Simulation summary

r²SCAN predicts that the (1 0 1) facet of PtErSi in Pnma, orthorhombic has a work function φ of 3.15 eV.